Computed values

Q: What does HSE06 give for ordered ZrSiSe<sub>0.75</sub>S<sub>0.25</sub> in I4mm, no. 107 (remark: doubtful: it includes the strain energy of another functional's geometry)?
A: The energy of mixing from ZrSiS and ZrSiSe in the P4/nmm structure is 8.626 meV/atom.

Q: What does r²SCAN give for ordered ZrSiSe<sub>0.5</sub>S<sub>0.5</sub> in P4mm, no. 99 (remark: doubtful)?
A: The energy of mixing from ZrSiS and ZrSiSe in the P4/nmm structure is 8.727 meV/atom.